Crystal; Space group; Method; Result
tetragonal TiSn2O4; P42/mbc, #135; r2SCAN meta-GGA; magnetic moment 0.00 μB per atom
monoclinic TiSe3 (titanium triselenide); P21/m, #11; r2SCAN+rVV10; "shear modulus 23 GPa; Young's modulus 57 GPa"